{"compound": "monoclinic hafnium dioxide", "system": "Si_Hf–Oᵢ pair", "method": "hybrid DFT (HSE06)", "binding energy of the complex (positive = bound) for Fermi level at the host's own trapped hole's level [eV]": 0.25, "binding energy of the complex (positive = bound) for E_F = E_v + E_g/2 [eV]": 0.96, "binding energy of the complex (positive = bound) for neutral defects [eV]": 0.96}
{"compound": "As1 O3 Sb1", "space_group": "P2₁/c, No. 14", "method": "r2SCAN+rVV10", "exfoliation energy [meV Å⁻²]": 23.7, "energy per atom required to isolate a layer from the bulk [meV/atom]": 58, "monolayer ionization energy [eV]": 6.26}